Computed values

| formula | symmetry | case | method | computed E_gap [eV] |
|---|---|---|---|---|
| C4H8N3O4As | P1 | under 2 GPa | HSE06+D3(BJ) | 4.50 |